Calculated properties

Rh(CH2CHCH2)(CH2CHCH) on Si-terminated RhSi(011) in the MnP structure, indexed with b < a < c / r2SCAN+rVV10//rev-vdW-DF2 (remark: the same calculation in rev-vdW-DF2 missed its lab check; some starts fell apart, so it may be short-lived) / formation energy with Rh(s), CH4(g) and H2(g) as reference states 5.41 eV
gaseous tBuBr, name: tert-butyl bromide / CCSD(T)//ωB97X-D3(BJ) / vertical ionization potential 9.99 eV
SrIrO3/t-BaTiO3 (P4mm)/SrIrO3 (001) junction with SrO-terminated electrodes at zero bias (short circuit), single-domain TiO2-terminated slab, 17 cation layers thick, cubic perovskite SrIrO3 constrained to the slab's in-plane lattice, abrupt contacts / spin-polarized r2SCAN+rVV10 on geometries relaxed without spin (remark: the same calculation in HSE06 missed its lab check) / Schottky barrier for electrons ΦBn (P away from the contact) 1.02 eV / EC − EF at the interface that the polarisation points towards 0.39 eV / Φp (P pointing away from the interface) 1.19 eV / Schottky barrier for holes ΦBp (P toward the contact) 1.82 eV
gaseous BH2(SMe), name: (methanethiolato)borane / binary-encounter-Bethe (BEB) theory on Hartree-Fock orbitals with an ωB97M-V threshold (remark: not checked against measurements) / k_ion (Maxwellian electrons, kBT = 2 eV) 2.1e-16 m³/s / k_ion (Maxwellian electrons, kBT = 3 eV) 1.8e-15 m³/s / k_ion (Maxwellian electrons, kBT = 5 eV) 1.2e-14 m³/s / k_ion (Maxwellian electrons, kBT = 10 eV) 6.4e-14 m³/s
Be-doped rock-salt MgO (4 Be replacing Mg in 16 formula units), one quasi-random cell, (001) film at +2% biaxial strain, space group P1, pseudocubic axes a ≤ b, single domain at 0 K and fixed strain / r2SCAN+rVV10 with PBEsol's Born charges and ε∞ (remark: this method missed its lab check; r2SCAN+rVV10 misses the rise in permittivity seen in real (Be,Mg)O films) / smallest eigenvalue of the static dielectric tensor 8.50 / middle eigenvalue of the static dielectric tensor 10.3 / maximum static dielectric eigenvalue ε_max 11.7
N(ads) on W(110) / rev-vdW-DF2 / shortest N–W bond length between adsorbate and surface 1.98 Å
ZrO2 in the tetragonal P42/nmc phase with 3.12% strontium and 6.25% tantalum substitution on the cation sublattice, fully relaxed, single Zr29Ta2SrO64 SQS / r2SCAN+rVV10 (remark: not checked against measurements) / shortest pseudocubic lattice parameter 5.088 Å / length of the middle pseudocubic axis 5.102 Å / longest pseudocubic lattice parameter 5.210 Å
amorphous In-Ga-Zn-O (In:Ga:Zn = 2:1:1), Zn atom (bonded to 4 O and 1 H; to 5 O without the defect; 1.86 Å from the defect) at an O vacancy holding one H (charge +1; as H on metal; the missing O was bonded to 2 Ga and 1 Zn; nearest metals Ga at 1.8 Å, Zn at 1.9 Å, Ga at 2.6 Å, Ga at 2.7 Å and Ga at 3.7 Å) / r2SCAN (remark: not checked against measurements; a learned potential made the glass; without the cell's charged background, about 0.2 eV higher per unit of positive charge; with the core hole its sign may differ) / initial-state Zn 1s core-level shift (CLS) from the mean Zn binding energy in the defect-free film 0.60 eV / initial-state ΔBE(Zn 1s) vs. the same atom without the defect 0.32 eV